We ran r2SCAN+rVV10 on a surface N atom (bonded to 3 Ga, and to O of the adsorbate; 0.1 Å below the adsorbate-free surface's top heavy atom) beside intact adsorbed O3 on clean (10-10) surface of GaN (surface concentration Γ = 1.01 nm⁻²) (remark: at best metastable, as a reacted form is lower) and found that its d_min(N–Ga) is 1.93 angstrom, its longest N-Ga bond distance is 1.98 angstrom and its N–O bond length to the adsorbate is 1.44 angstrom.